Q: What does DLPNO-CCSD(T)/CBS//B3LYP-D4 plus ωB97M-V/SMD solvation give for the aqueous cleavage of the Si-N bond of SiF3-NH2 (a cluster model of silicon nitride) by HF with H3O⁺ (3 further explicit waters, etchant at 1 mol/L, its parts already together, associative path) (remark: this method missed its lab check)?
A: The Gibbs energy of the product complex relative to the separated reactants (25 °C) is -104.7 kJ/mol.

Task: estimate the PBE0-D3(BJ)/SMD//B3LYP-D4 result for HF-induced Si–N bond scission at the Si(NH2)2-NH unit of the silicon nitride model ring Si(NH2)2NH(SiH2NH) in water (3 additional explicit water molecules, 1 M etchant, associative mechanism) (remark: this method missed its lab check).
Answer: Gibbs energy of the product complex relative to the separated reactants (25 °C) -138.6 kJ/mol

Q: What does ωB97M-V/SMD//B3LYP-D4 give for acid hydrolysis of the Si–N bond in the silicon nitride cluster model Si(NH2)2F-NHSiH3 by H3O⁺ in aqueous solution (no further explicit waters, etchant at 1 mol/L, associative path) (remark: this method missed its lab check; with so few waters the separated reactants lie too high, so the etchant seems too reactive)?
A: The Gibbs energy of the product complex relative to the separated reactants (25 °C) is -83.5 kJ/mol.

Q: What does ωB97M-V/C-PCM//B3LYP-D4 give for Si–Ge bond cleavage in Si(OH)3-GeH3 (a cluster model of SiGe) by OH⁻ in aqueous solution (3 additional explicit water molecules, 1 M etchant, associative mechanism) (remark: this method missed its lab check)?
A: The Gibbs energy of the product complex relative to the separated reactants (25 °C) is -100.9 kJ/mol.

Q: What does r2SCAN-D4/SMD//B3LYP-D4 give for the aqueous cleavage of the B-O bond of B(OH)2-OSi(OH)3 (a cluster model of borosilicate glass) by NH2OH (by its O) (3 additional explicit water molecules, 1 M etchant, associative mechanism) (remark: this method missed its lab check)?
A: The Gibbs energy of the product complex relative to the separated reactants (25 °C) is 1.4 kJ/mol.

Task: estimate the ωB97M-V/SMD//B3LYP-D4 result for the aqueous cleavage of the Al-O bond of Al(OH)2(H2O)-OSi(OH)3 (a cluster model of a silicate of Al) by NH2OH (by its O) (3 extra explicit H2O, [etchant] = 1 M, incoming ligand coordinates to the metal first) (remark: this method missed its lab check; includes the metal's uptake of water; the metal may hold too few waters; forms with a further bridge, which can be much lower, were left out).
Answer: Gibbs energy of the product complex relative to the separated reactants (25 °C) -6.1 kJ/mol